{"compound": "SrPtGa intermetallic", "space_group": "No. 187", "method": "HSE06", "calculated band gap [eV]": 0.00}
{"compound": "Ti2Al5 intermetallic", "space_group": "No. 12", "method": "PBEsol", "electron-phonon coupling constant λ": 0.275, "electrons' mean free path at 300 K [nm]": 5.634}